Computed values

Q: What does r²SCAN give for Cu9Co2Sb in P-3m1 (remark: not the ground state; doubtful)?
A: The density of states within about 0.4 eV of the Fermi energy is 0.351 states/eV per atom and the ΔE_mix vs. Pm-3m Cu3Sb and Pm-3m Cu3Co is 22.00 meV atom⁻¹.

Task: estimate the GGA-PBEsol result for a (11-20) slab of RhCu2Al3 in P-3m1 (slab thickness = 6.3 Å).
Answer: workfunction 4.79 eV